the monoclinic NiLa$_{2}$(110) surface (C2/m) (14.0-Å-thick slab) was studied in PET-OMat-S (machine-learned potential) (remark: doubtful: the cells may differ in a second way, such as a distortion that only some of them made, so their differences needn't come from the stated change), where its surface energy per unit area equals 0.63 J/m2. Within SCAN, the cubic RuMg$_{2}$H$_{6}$(111) surface (Fm$\bar{3}$m) (7.6-Å-thick slab) (remark: doubtful: it includes the strain energy of another functional's geometry) is found to have a surface energy per unit area of 0.55 J/m2. Within PBEsol, the tetragonal Rh$_{5}$ZrSc$_{4}$(110) surface (P4/mmm) (4.5-Å-thick slab) is found to have a work function Φ of 3.84 eV. RuNi2Cu (P4/mmm) was studied in MACE-MPA-0 (machine-learned potential), where its second-order elastic constant C$_{44}$ equals 119.8 GPa, its Hill-averaged Poisson ratio equals 0.297, its longitudinal wave velocity of the polycrystalline aggregate equals 5.604 km s⁻¹, its aggregate shear-wave velocity V$_{S}$ equals 3.010 km s⁻¹ and its θ$_{D}$ from the mean sound velocity equals 436.6 K. Within HSE12, the (100) surface of InGa2As2Sb (I-4m2) (6.3 Å film) is found to have a theoretical energy band gap of 0.76 eV. The (001) surface of scheelite-type ScVO4 (I41/a) (13.2 Å film) was studied in PET-MAD-S 1.6 (machine-learned potential), where its surface energy per unit area equals 0.64 J/m2. A neutral Cu-on-Ge antisite defect (Cu$_{\mathrm{Ge}}$) in hexagonal CuGe (P6$_{3}$/mmc) (cell size N$_{atoms}$ = 32) was studied in r2SCAN, where its average DOS within approximately ±0.4 eV of the Fermi level equals 0.311 states/eV per atom. orthorhombic Zn$_{4}$Ag$_{3}$MgBa$_{2}$ (C222) was studied in PBEsol, where its average DOS within approximately ±0.4 eV of the Fermi level equals 0.562 states/eV per atom.